Computed values

At the ωB97M-V//ωB97X-D3(BJ) level, gaseous Co(NMe2)2 (name: bis(dimethylamido)cobalt) shows a proportion of Co 3d character in the extra electron's orbital in the optimised anion structure of 99 % and a r.m.s. radius of the attached electron's orbital in the geometry-optimised anion of 0.8 angstrom.
At the ωB97M-V//ωB97X-D3(BJ) level, gaseous Co(SiCl3)(CO)3 (name: tricarbonyl(trichlorosilyl)cobalt) shows a proportion of Co 3d character in the extra electron's orbital in the optimised anion structure of 36 %, a proportion of C 2p character in the extra electron's orbital in the optimised anion structure of 21 %, a proportion of O 2p character in the extra electron's orbital in the optimised anion structure of 10 %, a proportion of Si 3s character in the extra electron's orbital in the optimised anion structure of 10 %, a proportion of Cl 3p character in the extra electron's orbital in the optimised anion structure of 6 % and a proportion of Si 3p character in the extra electron's orbital in the optimised anion structure of 6 %.
According to ωB97M-V//ωB97X-D3(BJ), gaseous Co(CO)(NO) (name: carbonyl(nitrosyl)cobalt) (remark: spin-contaminated) has a proportion of Co 3d character in the extra electron's orbital in the optimised anion structure of 35 %, a proportion of C 2p character in the extra electron's orbital in the optimised anion structure of 23 %, a proportion of O 2p character in the extra electron's orbital in the optimised anion structure of 19 %, a proportion of N 2p character in the extra electron's orbital in the optimised anion structure of 17 %, a fraction of the excess-electron orbital not spanned by the occupied free-atom shells at the anion equilibrium geometry of 5 % and a r.m.s. radius of the attached electron's orbital in the geometry-optimised anion of 1.9 angstrom.
At the ωB97M-V//ωB97X-D3(BJ) level, gaseous CoHCl2 (name: dichlorohydridocobalt) shows a proportion of Co 3d character in the extra electron's orbital in the optimised anion structure of 89 %, a proportion of Cl 3p character in the extra electron's orbital in the optimised anion structure of 11 % and a r.m.s. radius of the attached electron's orbital in the geometry-optimised anion of 1.1 angstrom.
According to ωB97M-V//ωB97X-D3(BJ), gaseous CoCl(CO)2 (name: dicarbonylchlorocobalt) (remark: spin-contaminated) has a proportion of Co 3d character in the extra electron's orbital in the optimised anion structure of 89 %, a proportion of Co 4s character in the extra electron's orbital in the optimised anion structure of 10 % and a r.m.s. radius of the attached electron's orbital in the geometry-optimised anion of 1.0 angstrom.
At the ωB97M-V//ωB97X-D3(BJ) level, gaseous CoCp(CO)2 (name: dicarbonyl(cyclopentadienyl)cobalt) (remark: spin-contaminated) shows a proportion of Co 3d character in the extra electron's orbital in the optimised anion structure of 62 %, a proportion of C 2p character in the extra electron's orbital in the optimised anion structure of 21 %, a proportion of C 2s character in the extra electron's orbital in the optimised anion structure of 12 %, a fraction of the excess-electron orbital not spanned by the occupied free-atom shells at the anion equilibrium geometry of 4 % and a r.m.s. radius of the attached electron's orbital in the geometry-optimised anion of 1.6 angstrom.